First-principles data

With r2SCAN, we obtain for LuBa2PO6 [Fm-3m, no. 225] an energy of formation of -3.02 eV per atom.
Calculations on TaLaSr2O6 [R-3, no. 148] with r2SCAN yield a lowest optical phonon at the zone centre (negative if imaginary) of 73.08 cm⁻¹.